DFT results

Calculations on vanadium- and nitrogen-doped HfO₂ in the nonpolar Pbcn o-phase (6.25% of cation sites and 3.12% of anion sites, respectively) (fully relaxed, single Hf₃₀V₂O₆₂N₂ SQS) with r2SCAN+rVV10 yield an effective coordination number of V of 4.2, a mean bond length of V of 1.836 Å, an effective coordination number of Hf of 5.8, a mean bond length of Hf of 2.079 Å, an effective coordination number of O of 2.9 and a mean bond length of O of 2.069 Å.
Calculations on tetragonal ZrO₂ in P42/nmc with V at 12.5% of the cation sites and cation vacancies at 3.12% of the cation sites for charge neutrality (fully relaxed, single Zr₂₇V₄O₆₄ SQS) with r2SCAN+rVV10 (remark: the tetragonal cell is distorted, and is tetragonal only on average) yield an effective coordination number of V of 4.1, a mean bond length of V of 1.758 Å, an effective coordination number of Zr of 6.4, a mean bond length of Zr of 2.135 Å, an effective coordination number of O of 2.7 and a mean bond length of O of 2.043 Å.